hybrid DFT (HSE06) gives the Mn–F complex (MnGa–FN) in GaN (gallium mononitride) (charge +2, spin 2, about Cs symmetry, nucleus: Ga with 4 N at 1.93 to 1.95 Å, 3.25 Å from the atom with the most spin, mean of 2 alike) (remark: the isotropic part lacks core polarization) an isotropic hf interaction constant a of ⁶⁹Ga of 16.6 MHz and a Ga-69 dipolar hyperfine constant A_dip (A∥ = A_iso + 2A_dip) of 1.23 MHz.